Simulation summary

| Crystal | Symmetry | System | Functional | Theoretical bandgap [eV] |
|---|---|---|---|---|
| TaRb2FrTe4 | I-42m | I-42m order | GGA-PBEsol | 1.30 |